Computed values

HSE06 ΔSCF on HSE06+D3(BJ) geometries predicts that a W atom (bonded to 5 Se at 2.49 to 2.54 Å and 1 W at 3.09 Å; 2.5 Å from the defect's centre; 3.1 Å into the monolayer WSe2 from the other interface) at a Se vacancy (charge -1; spin moment 1 μB; 1.6 Å into the monolayer WSe2 from the interface) in a stack of HfO2 (amorphous) on WSe2 (monolayer) (remark: atoms' shifts narrowly missed their lab check; one small model of the interface; the mean of any spin-split line) has a W 4f core-level shift relative to the same atom in the defect-free structure of -0.73 eV.